First-principles data

Sr<sub>2</sub>LaGaO<sub>5</sub> (space group Fmmm), vanadium at the Ga position by r2SCAN with HSE06 band edges => ZPL for capture of a valence-band hole (initial charge state +1) 2.52 eV, lattice reorganization energy λ (h⁺ capture, initial q = +1) 1.15 eV, average phonon energy for hole capture in charge state +1 74 meV, Huang–Rhys factor S (lower bound, hole capture, q = +1) 15.7, classical barrier for nonradiative hole capture in charge state +1 0.40 eV, peak photon energy emitted if hole capture by the +1 charge state is radiative 1.36 eV
VAu (space group C2/m), gold-197 Mössbauer spectra by r²SCAN => electric quadrupole splitting at the gold nucleus 0.27 mm/s, V<sub>zz</sub>(Au) 2.55 ×10²¹ V/m², electric field gradient asymmetry η at the gold nucleus 0.13
YMg<sub>3</sub>Ir (space group P2<sub>1</sub>/m), iridium-193 Mössbauer spectra by r²SCAN => electric quadrupole splitting at the iridium nucleus 4.20 mm/s, V<sub>zz</sub>(Ir) 26.6 ×10²¹ V/m², electric field gradient asymmetry η at the iridium nucleus 0.40
film of Fm-3m ThN (111) on P3<sub>2</sub>21 SiO<sub>2</sub> (10-10) by r2SCAN+rVV10 (remark: this method failed a lab check: work of separation) => work of separation per unit area 2.84 J/m2
Ni<sub>4</sub>N (space group Pm-3m) by r²SCAN => interband contribution to ε<sub>2</sub> at 0.5 eV 72, interband contribution to ε<sub>2</sub> at 0.75 eV 45, interband contribution to ε<sub>2</sub> at 1 eV 33, interband contribution to ε<sub>2</sub> at 1.25 eV 20, interband contribution to ε<sub>2</sub> at 1.5 eV 14, interband contribution to ε<sub>2</sub> at 2 eV 9.5
Cs<sub>3</sub>CrF<sub>7</sub> (space group Pbam) by r2SCAN + spin-orbit coupling => anisotropy constant K 0.012 MJ/m³, magnetic anisotropy energy (MAE) 0.016 meV per magnetic atom
ScMnZn<sub>4</sub> (space group F-43m) by r2SCAN + spin-orbit coupling => anisotropy constant K -0.19 MJ/m³, magnetic anisotropy energy (MAE) -0.11 meV per magnetic atom
pseudowollastonite (CaSiO<sub>3</sub>) (space group C2/c), Ca interstitial, in the growth limit that most favours this defect by r2SCAN with HSE06 band edges (remark: further charges may be stable) => formation energy with the Fermi level at midgap 0.52 eV